Simulation summary

We ran ωB97M-V/SMD//B3LYP-D4 on intermediate 1 for Si-N scission in SiF3-N(SiH3)2 (Si3N4 cluster model) by aqueous HF2⁻ (3 further explicit waters, etchant at 1 mol/L, associative path; at this point: adduct) and found that its Si-N Wiberg bond order (bond to the leaving group) is 0.74, its intrinsic atomic orbital charge on the central Si is 1.99 e and its intrinsic atomic orbital charge on the leaving N is -1.34 e.

We ran ωB97M-V/SMD//B3LYP-D4 on the third intermediate in the aqueous cleavage of the Si-N bond of Si(NH2)F2-N(SiH3)2 (a cluster model of silicon nitride) by HF2⁻ (3 further explicit waters, etchant at 1 mol/L, associative path; at this point: adduct) and found that its Si-N Wiberg bond order (bond to the leaving group) is 0.59, its intrinsic atomic orbital charge on the central Si is 1.90 e, its intrinsic atomic orbital charge on the leaving N is -1.34 e and its Si-O Wiberg bond order (new bond) is 0.48.

When the second transition state in the aqueous cleavage of the Si-N bond of Si(NH2)3-NH2 (a cluster model of silicon nitride) by HF with H3O⁺ (3 further explicit waters, etchant at 1 mol/L, its parts already together, associative path; at this point: H transfer) is calculated with ωB97M-V/SMD//B3LYP-D4, the Si-N Wiberg bond order (bond to the leaving group) is 0.51, the intrinsic atomic orbital charge on the central Si is 1.74 e and the intrinsic atomic orbital charge on the leaving N is -0.80 e.

We ran ωB97M-V/SMD//B3LYP-D4 on the fifth transition state in the aqueous cleavage of the Si-N bond of Si(NH2)3-NHSiH3 (a cluster model of silicon nitride) by water (helped by NH4⁺) (3 further explicit waters, etchant at 1 mol/L, associative path; at this point: H transfer) and found that its Si-N Wiberg bond order (bond to the leaving group) is 0.41, its intrinsic atomic orbital charge on the central Si is 1.72 e and its intrinsic atomic orbital charge on the leaving N is -0.94 e.

When the second intermediate in the aqueous cleavage of the Si-N bond of Si(OH)3-NH2 (a cluster model of silicon nitride) by acid hydrolysis with H3O⁺ (6 further explicit waters, etchant at 1 mol/L, associative path; at this point: adduct) is calculated with ωB97M-V/SMD//B3LYP-D4, the Si-N Wiberg bond order (bond to the leaving group) is 0.41, the intrinsic atomic orbital charge on the central Si is 1.86 e and the intrinsic atomic orbital charge on the leaving N is -0.76 e.

When the fourth intermediate in the aqueous cleavage of the Si-N bond of Si(NH2)2(OH)-NHSiH3 (a cluster model of silicon nitride) by two HF (3 further explicit waters, etchant at 1 mol/L, its parts already together, associative path; at this point: adduct) is calculated with ωB97M-V/SMD//B3LYP-D4, the Si-N Wiberg bond order (bond to the leaving group) is 0.44, the intrinsic atomic orbital charge on the central Si is 1.85 e and the intrinsic atomic orbital charge on the leaving N is -0.95 e.

When the third intermediate in the aqueous cleavage of the Si-N bond of Si(NH2)(OH)2-NHSiH3 (a cluster model of silicon nitride) by HF2⁻ (3 further explicit waters, etchant at 1 mol/L, associative path; at this point: adduct) is calculated with ωB97M-V/SMD//B3LYP-D4, the Si-N Wiberg bond order (bond to the leaving group) is 0.41, the intrinsic atomic orbital charge on the central Si is 1.85 e, the intrinsic atomic orbital charge on the leaving N is -0.95 e and the Si-F Wiberg bond order (new bond) is 0.56.

When the first transition state in the aqueous cleavage of the Si-N bond of Si(NH2)2F-NHSiH3 (a cluster model of silicon nitride) by HF with H3PO4 (3 further explicit waters, etchant at 1 mol/L, its parts already together, associative path; at this point: Si-F forms) is calculated with ωB97M-V/SMD//B3LYP-D4, the Si-N Wiberg bond order (bond to the leaving group) is 0.87, the intrinsic atomic orbital charge on the central Si is 1.91 e, the intrinsic atomic orbital charge on the leaving N is -1.21 e and the Si-F Wiberg bond order (forming bond) is 0.03.

When the first intermediate in the aqueous cleavage of the Si-N bond of Si(NHSiH3)3-NH2 (a cluster model of silicon nitride) by water (helped by NH3) (3 further explicit waters, etchant at 1 mol/L, associative path; at this point: adduct) is calculated with ωB97M-V/SMD//B3LYP-D4, the Si-N Wiberg bond order (bond to the leaving group) is 0.71, the intrinsic atomic orbital charge on the central Si is 1.68 e, the intrinsic atomic orbital charge on the leaving N is -0.98 e and the Si-O Wiberg bond order (new bond) is 0.46.

When TS3 for Si–N cleavage in Si(NH2)2(OH)-NHSiH3 (Si3N4 cluster model) by H3PO4 in water (3 further explicit waters, etchant at 1 mol/L, associative path; at this point: Si-N breaks) is calculated with ωB97M-V/SMD//B3LYP-D4, the Si-N Wiberg bond order (bond to the leaving group) is 0.07, the intrinsic atomic orbital charge on the central Si is 1.86 e and the intrinsic atomic orbital charge on the leaving N is -1.02 e.

When the second transition state in the aqueous cleavage of the Si-N bond of Si(NH2)3-N(SiH3)2 (a cluster model of silicon nitride) by F⁻ (3 further explicit waters, etchant at 1 mol/L, associative path; at this point: Si-N breaks) is calculated with ωB97M-V/SMD//B3LYP-D4, the Si-N Wiberg bond order (bond to the leaving group) is 0.11, the intrinsic atomic orbital charge on the central Si is 1.82 e and the intrinsic atomic orbital charge on the leaving N is -1.38 e.

When the first intermediate in the aqueous cleavage of the Si-N bond of Si(NH2)2F-NHSiH3 (a cluster model of silicon nitride) by H2O2 (keeping its O-O bond) (3 further explicit waters, etchant at 1 mol/L, associative path; at this point: adduct) is calculated with ωB97M-V/SMD//B3LYP-D4, the Si-N Wiberg bond order (bond to the leaving group) is 0.77, the intrinsic atomic orbital charge on the central Si is 1.79 e, the intrinsic atomic orbital charge on the leaving N is -1.18 e and the Si-O Wiberg bond order (new bond) is 0.37.

We ran ωB97M-V/SMD//B3LYP-D4 on IM2 along the aqueous-phase pathway for Si–N bond breaking by the HF2⁻ anion in the Si(OH)3-N(SiH3)2 cluster model of silicon nitride (3 further explicit waters, etchant at 1 mol/L, associative path; at this point: adduct) and found that its Si-N Wiberg bond order (bond to the leaving group) is 0.37, its intrinsic atomic orbital charge on the central Si is 1.89 e, its intrinsic atomic orbital charge on the leaving N is -1.11 e and its Si-F Wiberg bond order (new bond) is 0.52.

When the sixth transition state in the aqueous cleavage of the Si-N bond of Si(NH2)2F-NHSiH3 (a cluster model of silicon nitride) by HF (3 further explicit waters, etchant at 1 mol/L, associative path; at this point: Si-N breaks) is calculated with ωB97M-V/SMD//B3LYP-D4, the Si-N Wiberg bond order (bond to the leaving group) is 0.13, the intrinsic atomic orbital charge on the central Si is 1.89 e and the intrinsic atomic orbital charge on the leaving N is -0.99 e.

We ran ωB97M-V/SMD//B3LYP-D4 on the first transition state in the aqueous cleavage of the Si-N bond of Si(NHSiH3)3-NH2 (a cluster model of silicon nitride) by F⁻ with NH4⁺ (3 further explicit waters, etchant at 1 mol/L, its parts already together, associative path; at this point: Si-F forms) and found that its Si-N Wiberg bond order (bond to the leaving group) is 0.56, its intrinsic atomic orbital charge on the central Si is 1.74 e, its intrinsic atomic orbital charge on the leaving N is -0.80 e and its Si-F Wiberg bond order (forming bond) is 0.19.

We ran ωB97M-V/SMD//B3LYP-D4 on the third transition state in the aqueous cleavage of the Si-N bond of Si(NH2)3-NHSi(CH3)3 (a cluster model of SiCN) by F⁻ (3 further explicit waters, etchant at 1 mol/L, associative path; at this point: Si-N breaks) and found that its Si-N Wiberg bond order (bond to the leaving group) is 0.17, its intrinsic atomic orbital charge on the central Si is 1.81 e and its intrinsic atomic orbital charge on the leaving N is -0.98 e.